First-principles data

With r2SCAN+rVV10, we obtain for HgCdSe2 [No. 8] an elastic constant (C11) of 80.6 GPa, an elastic constant (C12) of 38.1 GPa, an elastic constant (C13) of 42.8 GPa, an elastic constant (C22) of 77.0 GPa, an elastic constant (C23) of 46.4 GPa and an elastic constant (C33) of 71.1 GPa.
Calculations on Ag(XeF2)2(PF6) [No. 140] with r2SCAN+rVV10 yield a volume of 15 Å³ per atom.
With r2SCAN, we obtain for thorium selenite [No. 14] an elastic constant (C44) of 34.8 GPa, an elastic constant (C55) of 19.4 GPa, an elastic constant (C66) of 26.4 GPa, an elastic constant (C15) of 7.6 GPa, an elastic constant (C25) of 11.5 GPa and an elastic constant (C35) of 3.8 GPa.
With r2SCAN, we obtain for KSc(SeO3)2 [No. 62] a mean Bader basin volume (K) of 19.1 Å³, a mean Bader basin volume (Sc) of 8.5 Å³, a mean Bader basin volume (Se) of 16.3 Å³ and a mean Bader basin volume (O) of 15.4 Å³.
Calculations on Sr2PdCuIn4 [Amm2] with r2SCAN yield a shear modulus of 26.5 GPa, a Young's modulus of 67.3 GPa, a Poisson ratio of 0.27, a density of 6.76 g/cm³, a hydrostatic bulk modulus of 45.3 GPa and a universal anisotropy index of 0.87.
With r2SCAN, we obtain for Ga2Se2S [No. 9] a hole mass (at 8° from c) of 0.55 m_e, a hole mass (at 8° from the normal to the bc plane) of 1.9 m_e and a hole mass (along b) of 6.0 m_e.
Calculations on Cs3(O2)2 [No. 43] with r2SCAN+rVV10 yield an electrons per atom (filled shells, Cs 5p) of 5.9, a band centre from the valence band top (filled shells, Cs 5p) of -8.49 eV, an electrons per atom (filled shells, O 2p) of 4.5 and a band centre from the valence band top (filled shells, O 2p) of -3.39 eV.
With r2SCAN, we obtain for Mn6AlGe [P4/mmm] a resistivity times mean free path along worst axis of 63.4 ×10⁻¹⁶ Ω m² and a spin polarisation of current of 2 %.